NiRhSi4 in P4/mmm was studied in LDA, where its mixing enthalpy with respect to Fm-3m NiSi2 and Fm-3m RhSi2 equals -25.11 meV atom⁻¹.